r2SCAN+U gives rhombohedral Na6NpO6 (space group R-3, No. 148) an average partial charge on sodium by Bader partitioning of 0.86 e, an average partial charge on neptunium by Bader partitioning of 2.73 e and an average partial charge on oxygen by Bader partitioning of -1.31 e. r²SCAN predicts that tetragonal HfTiCo2Ir2Zn2 (space group P-4m2, No. 115) has an average partial charge on hafnium by Bader partitioning of 1.67 e, an average partial charge on titanium by Bader partitioning of 1.51 e, an average partial charge on cobalt by Bader partitioning of -0.26 e, an average partial charge on iridium by Bader partitioning of -1.61 e and an average partial charge on zinc by Bader partitioning of 0.27 e. r2SCAN+rVV10 gives Rb3Ce2ZrS6 (space group C2/m) an average partial charge on rubidium by Bader partitioning of 0.79 e, an average partial charge on cerium by Bader partitioning of 1.83 e, an average partial charge on zirconium by Bader partitioning of 2.04 e and an average partial charge on sulfur by Bader partitioning of -1.34 e. r²SCAN gives monoclinic Dy2(SO3)2(SO4)·2H2O (space group C2/c, No. 15) an average partial charge on dysprosium by Bader partitioning of 2.34 e, an average partial charge on hydrogen by Bader partitioning of 0.64 e, an average partial charge on sulfur by Bader partitioning of 3.12 e and an average partial charge on oxygen by Bader partitioning of -1.38 e. r²SCAN gives monoclinic LaPtAuSn2 (space group P21/m, No. 11) an average partial charge on lanthanum by Bader partitioning of 1.62 e, an average partial charge on platinum by Bader partitioning of -1.51 e, an average partial charge on gold by Bader partitioning of -0.92 e and an average partial charge on tin by Bader partitioning of 0.40 e. r2SCAN+rVV10 predicts that monoclinic NaTbIn2Cl6 (space group P21/c, No. 14) has an average partial charge on sodium by Bader partitioning of 0.88 e, an average partial charge on terbium by Bader partitioning of 2.12 e, an average partial charge on indium by Bader partitioning of 0.82 e and an average partial charge on chlorine by Bader partitioning of -0.77 e. r²SCAN gives CsKAuF6 (space group Cm) an average partial charge on cesium by Bader partitioning of 0.94 e, an average partial charge on potassium by Bader partitioning of 0.93 e, an average partial charge on gold by Bader partitioning of 1.86 e and an average partial charge on fluorine by Bader partitioning of -0.62 e. r2SCAN+rVV10 gives monoclinic C6H16N6O10Zn (space group C2/c, No. 15) an average partial charge on zinc by Bader partitioning of 1.42 e, an average partial charge on carbon by Bader partitioning of 1.77 e, an average partial charge on oxygen by Bader partitioning of -1.26 e, an average partial charge on nitrogen by Bader partitioning of -1.33 e and an average partial charge on hydrogen by Bader partitioning of 0.53 e. r²SCAN predicts that tetragonal Cs3PdF5 (space group P4/mbm, No. 127) has an average partial charge on cesium by Bader partitioning of 0.91 e, an average partial charge on palladium by Bader partitioning of 1.03 e and an average partial charge on fluorine by Bader partitioning of -0.75 e. r2SCAN+rVV10 predicts that triclinic KI4 (space group P1, No. 1) has an average partial charge on potassium by Bader partitioning of 0.83 e and an average partial charge on iodine by Bader partitioning of -0.21 e. r²SCAN predicts that orthorhombic FePd8Zn2 (space group Immm, No. 71) has an average partial charge on iron by Bader partitioning of 0.85 e, an average partial charge on palladium by Bader partitioning of -0.24 e and an average partial charge on zinc by Bader partitioning of 0.52 e. r²SCAN gives stannite Cu2CdSnS4 (space group I-42m) an average partial charge on copper by Bader partitioning of 0.54 e, an average partial charge on cadmium by Bader partitioning of 0.92 e, an average partial charge on tin by Bader partitioning of 1.51 e and an average partial charge on sulfur by Bader partitioning of -0.88 e. r²SCAN gives Sr5MgAg2 (space group I4/mcm) an average partial charge on strontium by Bader partitioning of 1.12 e, an average partial charge on magnesium by Bader partitioning of -2.26 e and an average partial charge on silver by Bader partitioning of -1.67 e. r²SCAN gives tetragonal UAsTe (space group I4/mmm, No. 139) an average partial charge on uranium by Bader partitioning of 1.68 e, an average partial charge on arsenic by Bader partitioning of -0.71 e and an average partial charge on tellurium by Bader partitioning of -0.97 e. r2SCAN+rVV10 predicts that SbTeCl (space group P3m1) has an average partial charge on antimony by Bader partitioning of 0.93 e, an average partial charge on tellurium by Bader partitioning of -0.28 e and an average partial charge on chlorine by Bader partitioning of -0.65 e. r²SCAN predicts that CuAl (space group I41/amd) has an average partial charge on copper by Bader partitioning of -0.91 e and an average partial charge on aluminum by Bader partitioning of 0.91 e. r²SCAN gives Ti3CrRh2 (space group P4/mmm) an average partial charge on titanium by Bader partitioning of 1.28 e, an average partial charge on chromium by Bader partitioning of -0.86 e and an average partial charge on rhodium by Bader partitioning of -1.49 e. r2SCAN+rVV10 predicts that CsSmS2 (space group R-3m) has an average partial charge on cesium by Bader partitioning of 0.79 e, an average partial charge on samarium by Bader partitioning of 1.96 e and an average partial charge on sulfur by Bader partitioning of -1.37 e. r2SCAN+rVV10 gives triclinic C30H22Co2N4O10 (space group P-1, No. 2) an average partial charge on nitrogen by Bader partitioning of -1.33 e, an average partial charge on hydrogen by Bader partitioning of 0.20 e, an average partial charge on cobalt by Bader partitioning of 1.40 e, an average partial charge on carbon by Bader partitioning of 0.36 e and an average partial charge on oxygen by Bader partitioning of -1.27 e. r²SCAN predicts that cubic Fr2TlEuF6 (space group Fm-3m, No. 225) has an average partial charge on francium by Bader partitioning of 0.93 e, an average partial charge on thallium by Bader partitioning of 0.88 e, an average partial charge on europium by Bader partitioning of 2.23 e and an average partial charge on fluorine by Bader partitioning of -0.83 e. r²SCAN gives orthorhombic RuPt2 (space group Immm, No. 71) an average partial charge on ruthenium by Bader partitioning of 0.46 e and an average partial charge on platinum by Bader partitioning of -0.23 e. r²SCAN gives orthorhombic La3SiO2N3 (space group Fmm2, No. 42) an average partial charge on lanthanum by Bader partitioning of 1.98 e, an average partial charge on silicon by Bader partitioning of 3.14 e, an average partial charge on oxygen by Bader partitioning of -1.49 e and an average partial charge on nitrogen by Bader partitioning of -2.04 e. r²SCAN gives orthorhombic Ba3Pt2Ag3 (space group Cmcm, No. 63) an average partial charge on barium by Bader partitioning of 1.29 e, an average partial charge on platinum by Bader partitioning of -1.19 e and an average partial charge on silver by Bader partitioning of -0.50 e. r²SCAN gives rhombohedral Co3NiAlGe3 (space group R3, No. 146) an average partial charge on cobalt by Bader partitioning of -0.56 e, an average partial charge on nickel by Bader partitioning of -0.31 e, an average partial charge on aluminum by Bader partitioning of 1.98 e and an average partial charge on germanium by Bader partitioning of 0.00 e. r²SCAN predicts that hexagonal AuInS2 (space group P63/mmc, No. 194) has an average partial charge on gold by Bader partitioning of 0.18 e, an average partial charge on indium by Bader partitioning of 1.45 e and an average partial charge on sulfur by Bader partitioning of -0.81 e. r²SCAN predicts that hexagonal Pd6Ge2P (space group P-62m, No. 189) has an average partial charge on palladium by Bader partitioning of -0.13 e, an average partial charge on germanium by Bader partitioning of 0.41 e and an average partial charge on phosphorus by Bader partitioning of -0.06 e. r2SCAN+rVV10 gives trigonal YbI2 (space group P-3m1, No. 164) an average partial charge on ytterbium by Bader partitioning of 1.48 e and an average partial charge on iodine by Bader partitioning of -0.74 e. r²SCAN gives ScNiCu2 (space group I-4m2) an average partial charge on scandium by Bader partitioning of 1.52 e, an average partial charge on nickel by Bader partitioning of -0.58 e and an average partial charge on copper by Bader partitioning of -0.47 e. r2SCAN+rVV10 gives Ca5Sn2As6 (space group Pbam) an average partial charge on calcium by Bader partitioning of 1.44 e, an average partial charge on tin by Bader partitioning of 0.60 e and an average partial charge on arsenic by Bader partitioning of -1.40 e. r2SCAN+rVV10 gives tetragonal Cs2IrI2Br4 (space group I4/mmm, No. 139) an average partial charge on cesium by Bader partitioning of 0.84 e, an average partial charge on iridium by Bader partitioning of 0.63 e, an average partial charge on iodine by Bader partitioning of -0.22 e and an average partial charge on bromine by Bader partitioning of -0.47 e. r²SCAN gives Y5NiCu4 (space group P4/mmm) an average partial charge on yttrium by Bader partitioning of 1.50 e, an average partial charge on nickel by Bader partitioning of -1.60 e and an average partial charge on copper by Bader partitioning of -1.48 e. r²SCAN gives orthorhombic Ca4Cu3Si (space group Pmm2, No. 25) an average partial charge on calcium by Bader partitioning of 1.31 e, an average partial charge on copper by Bader partitioning of -1.26 e and an average partial charge on silicon by Bader partitioning of -1.47 e.